Computed values

1. TiVI₆ (P-31m, trigonal), uniaxial strain ∥ [0001]: +0.5%: LDA (VWN) magnetization M 0.32 μB per atom
2. MgPbSn₂O₆ (R3, rhombohedral): mBJ electron band mass 0.86 m_e